Simulation summary

Compound; Method; Remark; Energy change of the surface reaction, each species adsorbed on its own [eV]
the reaction CH3N(CH)CH3* → CH3N(CH)CH2* + H* on Cu(111); optB88-vdW//rev-vdW-DF2; not checked against measurements; 0.53